{"formula": "lacunar spinel V4GaSe8", "sg": "No. 216", "case": "vanadium-site Fe, 6.25% Fe", "xc": "HSE06", "remark": "doubtful", "total magnetic moment per cell [μ_B]": 17, "maximum atom-resolved spin moment [μ_B]": 1.542}
{"formula": "Cu2MoO5", "sg": "No. 12", "case": "neutral vacant O site (1-fold site), 32-atom cell", "xc": "r²SCAN", "total magnetic moment per cell [μ_B]": 6, "maximum atom-resolved spin moment [μ_B]": 0.623}
{"formula": "La3ScO6", "sg": "No. 36", "case": "O-site N (site 1 of 4), 1 in 24", "xc": "r²SCAN", "total magnetic moment per cell [μ_B]": 1, "maximum atom-resolved spin moment [μ_B]": 0.698}
{"formula": "ordered GaP0.375As0.625", "sg": "No. 3", "case": "neutral antisite Ga on the As sublattice (site 2 of 3), 32-atom cell", "xc": "r²SCAN+D3(BJ)", "remark": "doubtful: the moment doesn't fit the electron count, so bands are partly filled on this k-mesh", "total magnetic moment per cell [μ_B]": 1.037, "maximum atom-resolved spin moment [μ_B]": 0.137}
{"formula": "Li2CuRhO4", "sg": "P2/m", "case": "neutral Li vacancy (6-fold site), 32-atom cell", "xc": "HSE06", "total magnetic moment per cell [μ_B]": 4.999, "maximum atom-resolved spin moment [μ_B]": 0.681}
{"formula": "TiO2-II", "sg": "Pbcn", "case": "Lu substituting for Ti, 1 in 16", "xc": "GAM", "remark": "doubtful: the moment doesn't fit the electron count, so bands are partly filled on this k-mesh", "total magnetic moment per cell [μ_B]": 0.766, "maximum atom-resolved spin moment [μ_B]": 0.057}
{"formula": "ilmenite-type MgTiO3", "case": "Mg-site Lu, 1 in 8", "xc": "WC", "total magnetic moment per cell [μ_B]": 1, "maximum atom-resolved spin moment [μ_B]": 0.383}
{"formula": "KNa2PO3S", "sg": "No. 8", "case": "neutral antisite S on the P sublattice, 32-atom cell", "xc": "r²SCAN", "total magnetic moment per cell [μ_B]": 1, "maximum atom-resolved spin moment [μ_B]": 0.440}